DFT results

## ordered Ga0.5Al0.5P (Pmc21), +2.25% shear strain between [010] and [001]
GLLB-SC results
direction-averaged hole mass mh (harmonic mean): 0.388 m_0